## formation of GeH2ClGeCl3 from GeCl4 and GeH2 via gas-phase insertion
transition-state theory with Eckart tunneling on ωB97M-V//ωB97X-D3(BJ) results
remark: this method missed its lab check on rates; overstated, as the saddle lies below the reactants; may be far slower at low pressure
log10 of the reaction probability per collision (100 °C, high-pressure limit): -3.9
log10 of the reaction probability per collision (200 °C, high-pressure limit): -4.0
log10 of the reaction probability per collision (300 °C, high-pressure limit): -4.0
log10 of the reaction probability per collision (400 °C, high-pressure limit): -4.0

## gas-phase reaction of Rh(CH2CHCH2)(CO)2 with GeH4 giving the oxidative-addition product RhH(CH2CHCH2)(GeH3)(CO)2
transition-state theory with Eckart tunneling on ωB97M-V//ωB97X-D3(BJ) results
remark: this method missed its lab check on rates; part of the path wasn't followed, so the barrier may be higher; may be far slower at low pressure
log10 of the reaction probability per collision (100 °C, high-pressure limit): -5.9
log10 of the reaction probability per collision (200 °C, high-pressure limit): -5.6
log10 of the reaction probability per collision (300 °C, high-pressure limit): -5.4
log10 of the reaction probability per collision (400 °C, high-pressure limit): -5.2

## the gas-phase protolysis SiHCl2N(CH3)2 + HCl → SiCl3N(CH3)2 + H2
transition-state theory with Eckart tunneling on ωB97M-V//ωB97X-D3(BJ) results
remark: this method missed its lab check on rates
log10 of the reaction probability per collision (100 °C, high-pressure limit): -25.9
log10 of the reaction probability per collision (200 °C, high-pressure limit): -21.3
log10 of the reaction probability per collision (300 °C, high-pressure limit): -18.4
log10 of the reaction probability per collision (400 °C, high-pressure limit): -16.2

## the gas-phase silylation MoOCl3 + SiH2Cl2 → MoO(SiHCl2)Cl2 + HCl
transition-state theory with Eckart tunneling on ωB97M-V//ωB97X-D3(BJ) results
remark: not checked against measurements
log10 of the reaction probability per collision (100 °C, high-pressure limit): -21.9
log10 of the reaction probability per collision (200 °C, high-pressure limit): -18.5
log10 of the reaction probability per collision (300 °C, high-pressure limit): -16.3
log10 of the reaction probability per collision (400 °C, high-pressure limit): -14.7

## gas-phase abstraction Cu(P(CH3)3)(acac) + OH → Cu(CH3C(O)CHC(CH2)O)(P(CH3)3) + H2O, acac: acetylacetonate
transition-state theory with Eckart tunneling on ωB97M-V//ωB97X-D3(BJ) results
remark: not checked against measurements
log10 of the reaction probability per collision (100 °C, high-pressure limit): -3.4
log10 of the reaction probability per collision (200 °C, high-pressure limit): -3.5
log10 of the reaction probability per collision (300 °C, high-pressure limit): -3.6
log10 of the reaction probability per collision (400 °C, high-pressure limit): -3.6

## WH3Cl3 + SiH4 → WH4Cl2 + SiH3Cl (gas-phase ligand exchange)
transition-state theory with Eckart tunneling on ωB97M-V//ωB97X-D3(BJ) results
remark: not checked against measurements
log10 of the reaction probability per collision (100 °C, high-pressure limit): -13.1
log10 of the reaction probability per collision (200 °C, high-pressure limit): -11.2
log10 of the reaction probability per collision (300 °C, high-pressure limit): -9.9
log10 of the reaction probability per collision (400 °C, high-pressure limit): -9.0

## the gas-phase abstraction Rh(MeCp)(chd) + Br → Rh(cyclo[C(CH2)CHCHCHCH])(chd) + HBr, chd: 1,3-cyclohexadiene
transition-state theory with Eckart tunneling on ωB97M-V//ωB97X-D3(BJ) results
remark: not checked against measurements
log10 of the reaction probability per collision (100 °C, high-pressure limit): -4.5
log10 of the reaction probability per collision (200 °C, high-pressure limit): -4.3
log10 of the reaction probability per collision (300 °C, high-pressure limit): -4.2
log10 of the reaction probability per collision (400 °C, high-pressure limit): -4.1

## gas-phase silylation reaction Zr(N(CH3)2)4 + SiH4 → Zr(N(CH3)2)3(SiH3) + HN(CH3)2
transition-state theory with Eckart tunneling on ωB97M-V//ωB97X-D3(BJ) results
remark: not checked against measurements
log10 of the reaction probability per collision (100 °C, high-pressure limit): -19.1
log10 of the reaction probability per collision (200 °C, high-pressure limit): -15.9
log10 of the reaction probability per collision (300 °C, high-pressure limit): -13.7
log10 of the reaction probability per collision (400 °C, high-pressure limit): -12.2

## gas-phase ligand exchange GaF3 + Si(CH3)3(N(CH3)2) → Ga(N(CH3)2)F2 + SiF(CH3)3
transition-state theory with Eckart tunneling on ωB97M-V//ωB97X-D3(BJ) results
remark: not checked against measurements; overstated, as the saddle lies below the reactants
log10 of the reaction probability per collision (100 °C, high-pressure limit): 0.0
log10 of the reaction probability per collision (200 °C, high-pressure limit): 0.0
log10 of the reaction probability per collision (300 °C, high-pressure limit): -0.5
log10 of the reaction probability per collision (400 °C, high-pressure limit): -1.3

## gas-phase reaction HfCpCl3 + B(OH)(OSiH3)2 → Hf(OB(OSiH3)2)Cl3 + CpH, second reactant: a molecular model of boron's hydroxyl; surface modeled: silica
transition-state theory with Eckart tunneling on ωB97M-V//ωB97X-D3(BJ) results
remark: not checked against measurements; another of the model's groups binds in the highest saddle, which may lie too low; part of the path wasn't followed, so the barrier may be higher
log10 of the reaction probability per collision (100 °C, high-pressure limit): -16.0
log10 of the reaction probability per collision (200 °C, high-pressure limit): -14.3
log10 of the reaction probability per collision (300 °C, high-pressure limit): -13.2
log10 of the reaction probability per collision (400 °C, high-pressure limit): -12.3

## gas-phase Cu(Me-amd) + H -> Cu(CH3NC(CH3)NCH2) + H2, Me-amd: N,N'-dimethylacetamidinate
transition-state theory with Eckart tunneling on ωB97M-V//ωB97X-D3(BJ) results
remark: not checked against measurements; in ωB97M-V at 300 °C it's limited by collisions, so only an upper bound; overstated, as the saddle lies below the reactants
log10 of the reaction probability per collision (100 °C, high-pressure limit): 0.0
log10 of the reaction probability per collision (200 °C, high-pressure limit): 0.0
log10 of the reaction probability per collision (300 °C, high-pressure limit): 0.0
log10 of the reaction probability per collision (400 °C, high-pressure limit): 0.0

## gas-phase oxidative addition Ru(CH3)Cp(CO) + CH3CH2I → Ru(C2H5)(CH3)CpI(CO)
transition-state theory with Eckart tunneling on ωB97M-V//ωB97X-D3(BJ) results
remark: this method missed its lab check on rates; may be far slower at low pressure; backside and radical paths weren't searched
log10 of the reaction probability per collision (100 °C, high-pressure limit): -13.4
log10 of the reaction probability per collision (200 °C, high-pressure limit): -12.0
log10 of the reaction probability per collision (300 °C, high-pressure limit): -11.0
log10 of the reaction probability per collision (400 °C, high-pressure limit): -10.3

## gas-phase reaction SiH[N(CH3)2]3 + BH3 → SiH2[N(CH3)2]2 + BH2N(CH3)2
transition-state theory with Eckart tunneling on ωB97M-V//ωB97X-D3(BJ) results
remark: not checked against measurements; overstated, as the saddle lies below the reactants
log10 of the reaction probability per collision (100 °C, high-pressure limit): -0.4
log10 of the reaction probability per collision (200 °C, high-pressure limit): -1.2
log10 of the reaction probability per collision (300 °C, high-pressure limit): -1.8
log10 of the reaction probability per collision (400 °C, high-pressure limit): -2.3